Simulation summary

hydroxylated α-cristobalite SiO2(101) (single silanols, 4.9 OH/nm²), band of the C-C stretch of CH3 bonded to C (mixed with the antisymmetric N-C stretch of CH2 bonded to C and N; the highest in wavenumber of 3 such; one mode per cell) at the reacting site after the step O-H* + SiMe3(NEt2) → O-SiMe2(NEt2)* + CH4, 1.6 nm² cell by rev-vdW-DF2 (remark: the product may have lower forms) -> average interatomic distance in the bonds that stretch 1.527 Å
adsorbate-free Ru(0001), band of the C-H stretch of CH3 bonded to three Ru (one mode per cell) at the reacting site after the step AlMe2(OiPr) → AlMe(OiPr)* + Me*, 1.0 nm² cell by r²SCAN+rVV10 (remark: not checked against measurements; the product may have lower forms) -> infrared band strength per cell for out-of-plane polarisation 0.0 km/mol
hexagonal La2O3 (P-3m1), N on O's site next to interstitial H, charge +1, spin 1/2, on the O site with 6 La at a mean 2.73 Å, about C1 symmetry, nucleus: O with 4 La at 2.39 to 2.49 Å and 1 H at 2.41 Å, 3.02 Å from the atom with the most spin by HSE06 (remark: this charge is never the stable one) -> local p-channel spin population (PAW-sphere projection) 0.025 electrons
cubic AlAs (aluminum arsenide) (No. 216), Al-site As in the core of the 30° Al-core Shockley partial, Burgers vector 1/6⟨112⟩, line along ⟨110⟩, glide plane (111), core structure: glide set, with its core atoms paired along the line, one defect per 16.1 Å of line by HSE06 on r²SCAN geometries (remark: not checked against measurements; includes the potential of a charged line, which depends on the cell) -> charge transition level ε(+2/+1) at the dislocation core, relative to the bulk VBM 1.16 eV, charge transition level ε(+1/0) at the dislocation core, relative to the bulk VBM 1.49 eV
amorphous In-Ga-Zn-O (In:Ga:Zn = 3:1:1), In atom (bonded to 5 O; to 6 O without the defect; 1.99 Å from the defect) at an O vacancy with one H 2.9 Å away (charge -1; as H on metal; the missing O was bonded to 2 In, 1 Ga and 1 Zn; the metals nearest to the vacant site are Ga at 1.4 Å, In at 2.0 Å, In at 2.2 Å, Zn at 2.4 Å and Ga at 3.2 Å) by r2SCAN (remark: such values missed their lab check, which had only other elements; a learned potential made the glass; the structure isn't a minimum in HSE06; it may ionize in a larger cell; metals trap two of the electrons, and in HSE06 such forms are almost never as stable as charge +1) -> ¹¹⁵In C_Q 225 MHz, asymmetry parameter η of the electric field gradient tensor 0.38
AlN (aluminum nitride), lithium dopant on an aluminum site complexed with a carbon dopant on a nitrogen site, charge -2, spin 1/2, about C3v symmetry, nucleus: Al with 4 N at 1.83 to 1.91 Å, 4.88 Å from the atom with the most spin, mean of 3 alike by DD-PBE0 on HSE06 geometries (remark: the isotropic part lacks core polarization) -> isotropic hyperfine parameter a for ²⁷Al 2.81 MHz, b(²⁷Al) = (A_∥ − A_iso)/2 0.44 MHz
beta-Ga2O3 (C2/m), Al on Ga's site next to a vacancy of O, on the Ga site with 6 O neighbours at a mean 2.00 Å and the O site with 4 Ga neighbours at a mean 2.01 Å, net spin 0 μB at charge +2 and 1 μB at charge +1, in a metastable form at charge +1 by r2SCAN (remark: one charge is never the lowest (negative U); it has rearranged away from the named sites; the pair isn't bound at some charges; the host also self-traps holes; from an extrapolated curve; such barriers missed their lab check, and real ones can be far lower) -> nonradiative hole capture barrier in the Marcus approximation, charge state +1 before capture 1.46 eV
amorphous In-Ga-O with In:Ga = 1:5, O atom (bonded to 3 Ga; 3.18 Å from the defect) at an O vacancy (charge 0; the missing O was bonded to 3 Ga; nearest metals Ga at 1.4 Å, Ga at 1.7 Å, Ga at 2.1 Å, Ga at 3.1 Å and Ga at 3.6 Å) by r2SCAN (remark: not checked against measurements; a learned potential made the glass; with the core hole its sign may differ) -> initial-state ΔBE(O 1s) vs. the O mean in the defect-free film -0.23 eV, initial-state chemical shift of the O 1s XPS binding energy from the same atom's defect-free value -0.22 eV
amorphous In-Ga-Zn oxide (In:Ga:Zn = 4:1:1), O atom (bonded to 3 In; 3.78 Å from the defect) at interstitial H (charge -1; as H on metal; nearest metals Ga at 1.6 Å, In at 2.8 Å, In at 3.1 Å, In at 3.3 Å and Ga at 3.3 Å) by HSE06 on r²SCAN geometries (remark: such values missed their lab check; a learned potential made the glass; usually not the lowest form at this charge) -> oxygen-17 quadrupolar coupling C_Q -2.52 MHz
reaction CH3C(O)OOH(aq) + Si(OH)3(SiH(SiH3)2)(aq) → CH3COOH(aq) + Si(OH)3(OSiH(SiH3)2)(aq), undissociated molecules at 1 mol/L in pure water, no explicit solvent by r²SCAN-D4/SMD//B3LYP-D4 (remark: checked against only a few measurements) -> Δ_rG(25 °C) -503.4 kJ mol⁻¹
amorphous In-Ga oxide (In:Ga = 2:1), O atom (bonded to 2 In and 1 Ga; 3.20 Å from the defect) at interstitial H (charge +1; as a hydroxyl; nearest metals In at 2.5 Å, In at 2.7 Å, In at 2.7 Å, In at 2.8 Å and In at 2.9 Å) by r2SCAN (remark: such values missed their lab check; a learned potential made the glass) -> oxygen-17 quadrupolar coupling C_Q 4.42 MHz, asymmetry parameter η of the electric field gradient tensor 0.61
amorphous In-Ga-Zn-O (In:Ga:Zn = 2:1:2), O atom (neighbours Zn at 1.93 Å (which has 4 O), In at 2.04 Å (5 O), In at 2.20 Å (6 O)), defect-free, quenched sample 6, 1 eV broadening, energy scale calibrated to ZnO's measured peak by LAK with a full core hole on r²SCAN geometries (remark: such values missed their lab check; a learned potential made the glass) -> oxygen K-edge absorption peak energy (5th of 5 peaks) 545.4 eV
an O vacancy near the interface of amorphous SiO2 on monolayer MoS2, 8.0 Å into the amorphous SiO2 from interface 1, total charge 0, reaction: Si-Si + H2O → Si-OH + H-Si by HSE06+D3(BJ) (remark: one path at one site in one model; may include a change elsewhere in the stack; not checked against measurements) -> energy change from the isolated neutral site and gaseous H2O to the initial state 0.07 eV, TS energy referenced to the separated reactants, neutral site and gas-phase H2O 0.99 eV, energy of the reaction-path end point relative to the neutral site and H2O at infinite separation -1.97 eV
amorphous In-Ga-Zn oxide (In:Ga:Zn = 1:3:6), mean spectrum of 8 random O atoms, defect-free, quenched sample 6, 1 eV broadening, energy scale calibrated to ZnO's measured peak by r²SCAN with a full core hole (remark: such values missed their lab check; a learned potential made the glass) -> oxygen K-edge photoabsorption onset (defined by σ reaching 0.25 Mb) 532.30 eV, O K-edge absorption centroid position in the 528–548 eV window 538.57 eV, oxygen K-shell absorption peak energy E_p (only peak) 534.8 eV
Be-substituted rocksalt CaO (8 Be_Ca per 16-f.u. cell), one quasi-random cell, stress-free, space group P1 by r²SCAN+rVV10 (remark: not checked against measurements; the rock-salt cell is probably only metastable; the rock-salt cell is partly reconstructed) -> average Be–ligand bond length 1.588 Å, shortest Be bond length 1.493 Å, effective number of nearest neighbors around Be 3.2, largest deviation of Be from its ideal lattice site 1.49 Å, average Ca–ligand bond length 2.337 Å, shortest Ca bond length 2.147 Å
normal Si-Si bond with an extra O atom near the interface of SiO2 on the (001) face of relaxed Si0.25Ge0.75, 0.7 Å into the Si0.25Ge0.75 from interface 2 by HSE06 (remark: one site in one model; one charge is only metastable; its rebonding leaves an atom further out short of a bond; this method missed its lab check) -> defect transition level (0/-1) above E_V of Si0.25Ge0.75 2.57 eV, defect transition level (0/-2) above E_V of Si0.25Ge0.75 1.71 eV, defect transition level (-1/-2) above E_V of Si0.25Ge0.75 0.85 eV
P penetration into Rh(111), 1.8 P atoms/nm², from its most stable site on the surface to that 2.15 to 4.3 Å deep by BEEF-vdW on rescaled rev-vdW-DF2 geometries (remark: not checked against measurements; the saddle leads to a state with a displaced host atom) -> overall activation barrier E_a (not ZPE-corrected) 3.27 eV
bare monoclinic ZrO2(001) substrate, ordered monolayer of the thiol C6H6S (R-SH → RS* + H*, R = phenyl, H* on a surface anion), 3.73 molecules per nm², 1 per cell by rev-vdW-DF2 (remark: this kind of calculation missed its lab check; such tilts were far too large) -> chain tilt θ_t away from the perpendicular to the surface 50 deg
free-standing (001) slab of monoclinic (P21/c) ZrO2 with 6 cation layers, 2×1 cell, bare, doped with 1 La for Zr and 1 F for O per 54 Å² cell, dopants in the outermost cation layer by PBEsol on r²SCAN+rVV10 geometries (remark: the same calculation in r2SCAN+rVV10 missed its lab check) -> relative energy of La at this site vs. the film center (negative if more stable here) -1.612 eV per La
extra Ga atom at an interstitial site near the amorphous Al2O3/amorphous InGaZn4O7 interface, 4.6 Å into the amorphous Al2O3 from interface 2, bonded to 4 O at charge +3, bonded to 1 O at charge +1 by r2SCAN (remark: one site in one model; includes a wider rearrangement of the stack; the defect moves or rebonds away from this site; not converged with the cell's size; its depth differs with its charge; the same calculation in HSE06 missed its lab check) -> defect effective U parameter centered on charge state +2 -2.60 eV
zero-bias MIM junction of FE ZrO2(111) (Pca2_1) with Ru(0001) on both sides, 6 cation planes thick, hcp Ru strained to fit the film, abrupt single-domain model, polarization counted from cubic fluorite, with 1/2 O removed for each outermost cation at its top interface, polarized toward the top interface by RPBE on r²SCAN+rVV10 geometries (remark: not checked against measurements) -> internal electric field along the film normal (positive along the polarization) -0.8 MV/cm
interstitial hydrogen in amorphous indium tungsten oxide (In:W = 14:1), 156-atom sample no. 3 by HSE06 (relaxed in HSE06) (remark: a learned potential made the glass; not checked against measurements; the RPA puts such levels lower in energy) -> E_c − E(+1/-1) between the ground-state sites of the two charge states (q = -1: hydride only) -1.21 eV, E_CBM − ε(+1/-1), each charge state in its own ground-state site -0.93 eV
single K atom adsorbed on free-standing pentagonal PdSe2 monolayer by rev-vdW-DF2 -> stable defect charge q (E_F = midgap) 1 e
4H-silicon carbide (No. 186), fluorine interstitial complexed with a magnesium dopant on a silicon site, on the quasi-cubic site of Si, net spin 2 μB at charge +1 and 1 μB at charge 0 by r2SCAN (remark: the spin is unsure; such values missed their lab check) -> emission bandwidth at 0 K for electron capture by a center of charge +1 0.26 eV